First-principles data

Hf2Si2O5N2 in non-crystalline form, reaction Si-O + HBr → Si-Br + H-O of one molecule with one Si-O bond, one bond selected for low ETS, r = 1.61 Å, θ(Si–O–Si) = 176°, nearest neighbors of attacked Si: 3 O and 1 N, of leaving O: 2 Si by r2SCAN+rVV10 (remark: this method missed its lab check on reaction energies; a learned potential made the glass; other bonds change too; the search is unsure in glasses with a metal; the attacked bond doesn't fully break) => energy of reaction from the separated gas molecule and glass, negative when energetically favored 0.98 eV
etch reaction of SiH(SiH3)(OH)-SiH3 with NH4⁺/F⁻ (silicon cluster model, Si-Si bond breaking, aqueous), microsolvated by 3 additional H2O, c(preassociated etchant) = 1 mol/L, associative path by ωB97M-V/C-PCM//B3LYP-D4 (remark: this method missed its lab check; the change with temperature is unreliable) => log10 of the pseudo-first-order Eyring rate constant per bond in s⁻¹ at 80 °C and 1 mol/L preassociated etchant 3.0
gaseous BH2(NH2), name: aminoborane by binary-encounter-Bethe (BEB) theory on G0W0 levels//ωB97X-D3(BJ) (remark: not checked against measurements) => total electron ionization cross section at 12 eV 0.0455 Å², total electron ionization cross section at 15 eV 0.619 Å², total electron ionization cross section at 20 eV 1.81 Å², total electron ionization cross section at 30 eV 3.62 Å², total electron ionization cross section at 50 eV 5.07 Å², total electron ionization cross section at 70 eV 5.37 Å²
amorphous In-Zn oxide (In:Zn = 1:3), O atom (bonded to 4 Zn; 2.52 Å from the defect) at interstitial H (charge -1; as H on metal; nearest metals Zn at 1.5 Å, Zn at 1.8 Å, Zn at 2.1 Å, Zn at 2.7 Å and Zn at 3.1 Å) by DFT-r2SCAN (remark: such values missed their lab check; a learned potential made the glass; usually not the lowest form at this charge) => electric quadrupole coupling constant C_Q of the O-17 nucleus 2.19 MHz, electric field gradient asymmetry parameter 0.88
amorphous oxide of In and Ga in the atomic ratio 3:1, O atom (neighbours In at 2.12 Å (which has 5 O), In at 2.16 Å (5 O), In at 2.27 Å (5 O), In at 2.34 Å (4 O); 3.14 Å from the defect) at an O vacancy with one H 2.3 Å away (charge -1; as H on metal; the missing O was bonded to 4 In; the metals nearest to the vacant site are Ga at 1.6 Å, In at 2.2 Å, In at 2.3 Å, In at 2.6 Å and In at 3.7 Å) by LAK on r2SCAN geometries (remark: such values missed their lab check; a learned potential made the glass; it may ionize in a larger cell; metals trap two of the electrons, and in HSE06 such forms are almost never as stable as charge +1) => electric quadrupole coupling constant C_Q of the O-17 nucleus -2.15 MHz, electric field gradient asymmetry parameter 0.60
extra Y atom in amorphous SiO2 with one OH group per six Si, Fermi energy at midgap by HSE06 on r2SCAN geometries (remark: not checked against measurements; the glass is a bond-switching model) => thermodynamically stable charge state 1 e
hydroxylated (0001) surface of hexagonal La2O3 with 10.0 OH groups per nm², adsorbed product of the step O-H* + Ta(NMe2)5 → O-Ta(NMe2)4* + HNMe2, surface concentration Γ = 0.83 nm⁻² by r2SCAN on r2SCAN+rVV10 geometries (remark: one of several forms of this termination; the surface is metastable, as it has a lower form; the product may have lower forms) => ΔE_vac relative to the adsorbate-free surface 0.50 eV
Si, Pt_Si–F_i complex, total magnetic moment 0 μB for q = +1 and 1 μB for q = 0, metastable configuration at q = 0 by HISS (remark: it has rearranged away from the named sites; such values missed their lab check) => relaxation energy in charge state +1, from the equilibrium geometry of charge state 0 0.10 eV, Huang–Rhys S of the final charge state +1 after a vertical transition at the geometry of charge state 0 6.5, effective phonon energy at charge +1, +1/0 configuration coordinate 15 meV, relaxation energy in charge state 0, from the equilibrium geometry of charge state +1 0.09 eV, Huang–Rhys S of the final charge state 0 after a vertical transition at the geometry of charge state +1 6.1, effective phonon energy at charge 0, +1/0 configuration coordinate 15 meV
reaction Co(EtCp)* + H* → Co* + EtCpH* on Co/Si-terminated CoSi2(110), EtCpH: 1-ethylcyclopentadiene by rev-vdW-DF2 => transition-state Co–C bond length for the bond being broken 2.25 Å, C-H bond length in the transition state (forming bond) 1.47 Å, modulus of the imaginary harmonic frequency of the transition structure on a rigid slab 1070 cm^-1, q_Bader(ads) at the TS -0.28 e, ZPE(TS) − ZPE(reactant state) -0.14 eV
GaN, Si_Ga–V_Ga complex, total spin moment of 2 μB in the 0 charge state and 1 μB in the -1 charge state by HISS + one-dimensional multiphonon theory with HSE06 coupling (remark: the spin is unsure; from an extrapolated curve; other routes probably dominate; such values missed their lab check badly, and real capture can be far faster) => σp(T = 300 K) for direct multiphonon capture of a hole at a defect of charge -1 6.8e-19 cm²
reaction MoCp2Cl2* → MoCpCl2* + (Cp)* on Mo(110) precovered with 11.4 H per nm², slab cell with a surface area of 1.75 nm² by r2SCAN+rVV10//rev-vdW-DF2 (remark: the same calculation in rev-vdW-DF2 missed its lab check on clean surfaces' barriers; the clean surface's value is doubtful; the clean surface was searched harder than the layer; DFT didn't follow the whole path; it binds differently on the clean surface) => transition-state destabilization relative to the clean surface, both energies referenced to the gas (positive = less stable) 2.35 eV
Al3InP4 [#215], Cr_In center, ordered phase of the alloy by DFT-r2SCAN => distance between Cr and its nearest neighbor P in the -2 charge state 2.43 Å, Cr off-site displacement, q = -2 0.00 Å